DFT results

DFT-HSE06 run on KAuSe [Cmcm, no. 63] finished: calculated VBM–CBM gap = 2.76 eV